| Crystal | Symmetry | System | Method | Remark | Result |
|---|---|---|---|---|---|
| the gas-phase abstraction Rh(EtCp)(CO)2 + OH → Rh(cyclo[C(CH2CH2)CHCHCHCH])(CO)2 + H2O | - | - | transition-state theory with Eckart tunneling on r²SCAN-D4//ωB97X-D3(BJ) | not checked against measurements | log10 k_HPL at 100 °C (k in cm³/molecule/s) -9.8; log10 k_HPL at 200 °C (k in cm³/molecule/s) -10.4; log10 k_HPL at 300 °C (k in cm³/molecule/s) -10.9; log10 k_HPL at 400 °C (k in cm³/molecule/s) -11.2 |
| AlN | - | substitutional Li on the Al site neighboring substitutional O on the N site, charge +1, spin 1, about Cs symmetry, nucleus: N with 3 Al at 1.86 Å and 1 Li at 1.98 Å, 3.28 Å from the atom with the most spin | HSE06 hybrid DFT | - | ¹⁴N isotropic hyperfine coupling constant 5.15 MHz; ¹⁴N dipolar HFCC A_dip (A∥ = A_iso + 2A_dip) 2.90 MHz; e²Qq/h (¹⁴N) 0.64 MHz; η_Q 0.40; spin-up minus spin-down electron count in the atom's Voronoi cell 0.134 electrons; site-projected net spin of s character (PAW sphere) 0.005 electrons |
| HfO2 | Pca21 | N on O's site next to Y on Hf's site, charge +1, at a 3-fold site of O, C1 symmetry, local vibrational mode: the only one, mainly a stretch of O-N | RPBE at r²SCAN's lattice | its lab check passed, but had no case like this | wave number within the harmonic approximation 1012 1/cm |
| adsorbate-free Pd(111) | - | C atom (bonded to 3 H and C) of intact adsorbed EtSH, areal coverage of 0.95 per square nanometer | RPBE ΔSCF on r²SCAN+rVV10 geometries | not checked against measurements | core-level C 1s binding-energy shift (relative to C bonded to 3 H and C in gaseous EtSH, after adding the adsorbate-free surface's work function) -1.06 eV |